Computed values

## Y2LuGaN [P4/mmm]
r²SCAN results
ΔH_f: -1.13 eV/atom